Calculated properties

At the LDA level, Ca<sub>3</sub>GaN (Pm-3m) shows a mean atomic volume of 21.8 Å³/atom.
At the PET-OMat-S (machine-learned potential) level, FeSbAs (Pmn2<sub>1</sub>) shows a min. optical phonon freq. at Γ (imag. as negative) of 90.14 cm⁻¹.
At the r²SCAN level, Sc<sub>3</sub>Ag<sub>2</sub>Zn (P4/mmm) (with the lattice vectors of Sc<sub>3</sub>Cu<sub>2</sub>Zn) (remark: without LO-TO splitting) shows a maximum zone-center phonon frequency (no LO-TO splitting) of 248 cm⁻¹.
According to PBEsol, Sb<sub>3</sub>Se<sub>2</sub> (R-3m) (biaxially strained by -2.4% in the (0001) plane) has a mean atomic volume of 26.4 Å³/atom.
According to optB88-vdW, LaNiGe3 (I4mm) has a mean atomic volume of 19.9 Å³/atom.
At the PET-OMat-S (machine-learned potential) level, ordered Sn<sub>0.25</sub>Ge<sub>0.75</sub> (Imm2) shows a mean atomic volume of 27.0 Å³/atom.
According to PBEsol, CsRbLi<sub>2</sub>Hg<sub>2</sub>Se<sub>4</sub> (Cmm2) has a min. optical phonon freq. at Γ (imag. as negative) of 26.38 cm⁻¹, a mean high-frequency relative permittivity of 5.214 and a long-wavelength index of refraction (isotropic average) of 2.283.
According to r²SCAN, Be<sub>4</sub>SiC<sub>3</sub>N<sub>8</sub> (C2) has a ΔH<sub>f</sub> of -0.54 eV/atom.
At the r²SCAN level, monoclinic AlInGa2N2As2 (Pm) ((001)-plane biaxial strain: +4.5%) (remark: without LO-TO splitting) shows a maximum zone-center phonon frequency (no LO-TO splitting) of 535 cm⁻¹.
At the PET-OMat-S (machine-learned potential) level, MgDy2Co2 (Immm) (at 1.5 GPa) shows a mean atomic volume of 19.2 Å³/atom.
At the PBEsol level, YGe<sub>3</sub> (Cmcm) (uniaxial [010] strain of +2%, laterally clamped) shows a near-Fermi-level density of states (DOS, window half-width ≈ 0.2 eV) of 0.305 states/eV per atom, an energy relative to the unstrained structure of 3.541 meV per atom and a σ (uniaxial, tension positive) of 2.778 GPa.
According to r²SCAN, Cs2KMoCl6 (Fm-3m) has a ΔH<sub>f</sub> of -1.92 eV/atom.
At the PET-MAD-S 1.6 (machine-learned potential) level, WO2 (Fm-3m) (+1% biaxial strain in the (001) plane) shows an energy relative to the unstrained structure of 3.852 meV per atom and an average in-plane stress (tensile positive) of 6.338 GPa.
According to HSE06, chalcopyrite CuGaTe2 (I-42d) (+2% uniaxial strain along [100]) has a mean atomic volume of 27.8 Å³/atom.
According to PET-OMat-S (machine-learned potential), Cu<sub>2</sub>B<sub>2</sub>S<sub>3</sub>Se (C2) has a min. optical phonon freq. at Γ (imag. as negative) of 77.16 cm⁻¹.
At the PBEsol level, CsCuGe<sub>2</sub> (P4<sub>2</sub>/mmc) (remark: doubtful: it relaxed to a cell whose proportions differ from the given one's by over 8%) shows a ΔH<sub>f</sub> of 0.51 eV/atom.
At the HSEsol+SOC level, Sc<sub>2</sub>Ti<sub>3</sub>N<sub>4</sub> (P-3m1) (remark: doubtful) shows a near-Fermi-level density of states (DOS, window half-width ≈ 0.2 eV) of 0.268 states/eV per atom.
According to r2SCAN+D3(BJ), NaAgS (P6<sub>3</sub>/mmc) (remark: doubtful: it includes the strain energy of another functional's geometry) has a ΔH<sub>f</sub> of -0.73 eV/atom.
At the r²SCAN level, WO3 (Pm-3m) (+3.6% biaxial strain in the (111) plane) (remark: without LO-TO splitting) shows a maximum zone-center phonon frequency (no LO-TO splitting) of 569 cm⁻¹.
At the PBEsol level, Ti<sub>2</sub>Zr<sub>2</sub>GeSi (P4mm) shows an incompressibility of 122 GPa.
At the PBEsol level, ordered MgSe<sub>0.5</sub>Te<sub>0.5</sub> (R3m) shows a mean atomic volume of 29.6 Å³/atom.
At the vdW-DF2 level, BeCd<sub>2</sub>S<sub>2</sub>Se (Imm2) shows an incompressibility of 53 GPa.
According to HSE06, Ti<sub>3</sub>Mo<sub>5</sub> (P4mm) (remark: doubtful: it includes the strain energy of another functional's geometry) has a ΔH<sub>f</sub> of -0.04 eV/atom.
At the HSE06+D3(BJ) level, Cd4Sb3AsBr4 (Cm, no. 8) (remark: doubtful: it includes the strain energy of another functional's geometry) shows a ΔE<sub>mix</sub> vs. P21/m CdSbBr and P21/m CdAsBr of -1.950 meV per atom.
At the SevenNet-l3i5 (machine-learned potential) level, Hf<sub>2</sub>CB (I4<sub>1</sub>/amd) shows a ΔH<sub>f</sub> of -0.74 eV/atom.
According to vdW-DF2, SrLaAu<sub>2</sub>P<sub>2</sub> (P-3m1) (remark: doubtful: it includes the strain energy of another functional's geometry) has a ΔH<sub>f</sub> of -0.86 eV/atom.
At the HSE06 level, Sc<sub>2</sub>IrAg (P4/mmm) shows a calculated bandgap energy of 0.00 eV.
According to r²SCAN, ordered HgSe<sub>0.8</sub>Te<sub>0.2</sub> (R-3m) has a ΔH<sub>f</sub> of -0.10 eV/atom.
According to MN15-L, LiO<sub>8</sub> (Cm) (under +3% shear between [010] and [100]) has a near-Fermi-level density of states (DOS, window half-width ≈ 0.2 eV) of 0.258 states/eV per atom.
At the HSE06 level, CsK<sub>2</sub>Au<sub>3</sub>Br<sub>6</sub> (C2/m) shows a calculated bandgap energy of 4.44 eV.
According to HSE06, AuIn<sub>2</sub>SnBi (P3m1) has an incompressibility of 53 GPa.
At the vdW-DF2 level, MgPbSn4Se3S3 (P2/m) shows an effective mass of electrons of 0.23 m₀.